First-principles data

formula & space group & system & functional & result \\
\hline
GaRh4Sc3 & R-3m, rhombohedral & Rh-site Pt (8-fold site), 1 in 16 & DFT-HSE06 & substitution energy 0.20 eV \\
Ag2Cu & P4/nmm, tetragonal & (101) face, 8.2 Å film & DFT-HSE06 & work function 4.21 eV \\